Ge2Sb2Se2TeS2 in Cm, monoclinic by DFT (LDA) (remark: doubtful: the cell and its end members may not have kept one structure) => alloy formation enthalpy from the Cm parent compounds Ge2Sb2Se2Te3 and Ge2Sb2Se2S3 18.74 meV per atom